HfC in Fm-3m, dissolved Rh, rich limits set by the pure elements or spontaneous vacancies, ignoring other compounds / optB86b-vdW on r²SCAN geometries (remark: not checked against measurements) / activation energy for interstitial diffusion at equilibrium under Hf-rich conditions, referenced to the most stable site: 5.44 eV / activation energy for interstitial diffusion at equilibrium under C-rich conditions, referenced to the most stable site: 6.54 eV
MoN (molybdenum mononitride) in Pnma, In dissolved, rich limits from the elemental reference phases or the onset of spontaneous vacancy formation, neglecting secondary compound phases / PBEsol on r²SCAN geometries (remark: not checked against measurements; the perfect host can distort, which makes this less sure; this route is in doubt) / activation energy for interstitial diffusion at equilibrium under Mo-rich conditions, referenced to the most stable site: 10.66 eV / activation energy for interstitial diffusion at equilibrium under N-rich conditions, referenced to the most stable site: 11.73 eV
IrO2 in P42/mnm, dissolved Co, rich limits set by the pure elements or spontaneous vacancies, ignoring other compounds / RPBE on r²SCAN geometries (remark: not checked against measurements) / activation energy for interstitial diffusion at equilibrium under Ir-rich conditions, referenced to the most stable site: 3.48 eV / activation energy for interstitial diffusion at equilibrium under O-rich conditions, referenced to the most stable site: 5.30 eV
ZrSi2 (zirconium disilicide) in Cmcm, V dissolved, rich limits from the elemental reference phases or the onset of spontaneous vacancy formation, neglecting secondary compound phases / optB86b-vdW on r²SCAN geometries (remark: not checked against measurements) / activation energy for interstitial diffusion at equilibrium under Zr-rich conditions, referenced to the most stable site: 3.74 eV / activation energy for interstitial diffusion at equilibrium under Si-rich conditions, referenced to the most stable site: 4.06 eV
TiC (titanium monocarbide) in Fm-3m, Be dissolved, rich limits from the elemental reference phases or the onset of spontaneous vacancy formation, neglecting secondary compound phases / PBEsol on r²SCAN geometries (remark: not checked against measurements) / activation energy for interstitial diffusion at equilibrium under Ti-rich conditions, referenced to the most stable site: 2.40 eV / activation energy for interstitial diffusion at equilibrium under C-rich conditions, referenced to the most stable site: 2.09 eV
IrSi (iridium monosilicide) in Pnma, Sn dissolved, rich limits from the elemental reference phases or the onset of spontaneous vacancy formation, neglecting secondary compound phases / r²SCAN (remark: not checked against measurements) / activation energy for interstitial diffusion at equilibrium under Ir-rich conditions, referenced to the most stable site: 5.27 eV / activation energy for interstitial diffusion at equilibrium under Si-rich conditions, referenced to the most stable site: 4.43 eV
Ti2N (dititanium nitride) in P42/mnm, Sb dissolved, rich limits from the elemental reference phases or the onset of spontaneous vacancy formation, neglecting secondary compound phases / RPBE on r²SCAN geometries (remark: not checked against measurements) / activation energy for interstitial diffusion at equilibrium under Ti-rich conditions, referenced to the most stable site: 2.19 eV / activation energy for interstitial diffusion at equilibrium under N-rich conditions, referenced to the most stable site: 3.97 eV
NbSi2 (niobium disilicide) in P6222, Rh dissolved, rich limits from the elemental reference phases or the onset of spontaneous vacancy formation, neglecting secondary compound phases / optB86b-vdW on r²SCAN geometries (remark: not checked against measurements) / activation energy for interstitial diffusion at equilibrium under Nb-rich conditions, referenced to the most stable site: 3.30 eV / activation energy for interstitial diffusion at equilibrium under Si-rich conditions, referenced to the most stable site: 4.22 eV
RuSi (ruthenium monosilicide) in Pm-3m, Rh dissolved, rich limits from the elemental reference phases or the onset of spontaneous vacancy formation, neglecting secondary compound phases / RPBE on r²SCAN geometries (remark: not checked against measurements) / activation energy for interstitial diffusion at equilibrium under Ru-rich conditions, referenced to the most stable site: 7.39 eV / activation energy for interstitial diffusion at equilibrium under Si-rich conditions, referenced to the most stable site: 7.86 eV
V2N in P-31m, dissolved Os, rich limits set by the pure elements or spontaneous vacancies, ignoring other compounds / optB86b-vdW on r²SCAN geometries (remark: not checked against measurements) / activation energy for interstitial diffusion at equilibrium under V-rich conditions, referenced to the most stable site: 5.01 eV / activation energy for interstitial diffusion at equilibrium under N-rich conditions, referenced to the most stable site: 6.65 eV
ZrC (zirconium monocarbide) in Fm-3m, Au dissolved, rich limits from the elemental reference phases or the onset of spontaneous vacancy formation, neglecting secondary compound phases / RPBE on r²SCAN geometries (remark: not checked against measurements) / activation energy for interstitial diffusion at equilibrium under Zr-rich conditions, referenced to the most stable site: 6.83 eV / activation energy for interstitial diffusion at equilibrium under C-rich conditions, referenced to the most stable site: 5.95 eV
TiSi2 in Cmcm, dissolved Nb, rich limits set by the pure elements or spontaneous vacancies, ignoring other compounds / r²SCAN (remark: not checked against measurements) / activation energy for interstitial diffusion at equilibrium under Ti-rich conditions, referenced to the most stable site: 6.11 eV / activation energy for interstitial diffusion at equilibrium under Si-rich conditions, referenced to the most stable site: 7.52 eV
Pd2Si (dipalladium silicide) in P-62m, Nb dissolved, rich limits from the elemental reference phases or the onset of spontaneous vacancy formation, neglecting secondary compound phases / RPBE on r²SCAN geometries (remark: not checked against measurements; a lower, disordered structure isn't counted; this route is in doubt) / activation energy for interstitial diffusion at equilibrium under Pd-rich conditions, referenced to the most stable site: 3.38 eV / activation energy for interstitial diffusion at equilibrium under Si-rich conditions, referenced to the most stable site: 3.44 eV
Nb (niobium metal) in Im-3m, Li dissolved / RPBE on r²SCAN geometries (remark: the same calculation in r2SCAN missed its lab check; this route is in doubt) / activation energy for interstitial diffusion at equilibrium, referenced to the most stable site: 2.14 eV
TaSi2 (tantalum disilicide) in P6222, Be dissolved, rich limits from the elemental reference phases or the onset of spontaneous vacancy formation, neglecting secondary compound phases / optB86b-vdW on r²SCAN geometries (remark: not checked against measurements) / activation energy for interstitial diffusion at equilibrium under Ta-rich conditions, referenced to the most stable site: 3.64 eV / activation energy for interstitial diffusion at equilibrium under Si-rich conditions, referenced to the most stable site: 2.96 eV